Q: What does r²SCAN give for a Zn atom (bonded to 3 O and 1 H; to 4 O without the defect; 1.89 Å from the defect) at an O vacancy holding one H (charge +1; as H on metal; the missing O was bonded to 2 Ga and 1 Zn; nearest metals Ga at 1.7 Å, Zn at 2.0 Å, Ga at 2.9 Å, Zn at 3.1 Å and Ga at 3.4 Å) in amorphous Ga-Zn oxide (Ga:Zn = 1:5) (remark: such values missed their lab check; a learned potential made the glass)?
A: The C_Q(⁶⁷Zn) is 26.7 MHz and the asymmetry parameter η of the electric field gradient tensor is 0.49.

Q: What does r²SCAN give for a Zn atom (bonded to 4 O; 3.99 Å from the defect) at interstitial H (charge -1; as H on metal; nearest metals Zn at 1.6 Å, In at 1.8 Å, Zn at 2.3 Å, Zn at 3.3 Å and In at 3.4 Å) in amorphous In-Zn oxide (In:Zn = 1:2) (remark: such values missed their lab check; a learned potential made the glass; usually not the lowest form at this charge)?
A: The C_Q(⁶⁷Zn) is 21.8 MHz and the asymmetry parameter η of the electric field gradient tensor is 0.79.